Simulation summary

DFT-LDA gives a perovskite superlattice with SrTiO3 and BaZrO3 layered parallel to the (111) plane (alternating 3 and 1 cation planes, zero stress) (remark: not checked against measurements) an E − 0.75 E(perovskite SrTiO3) − 0.25 E(perovskite BaZrO3) of 114.5 meV per formula unit.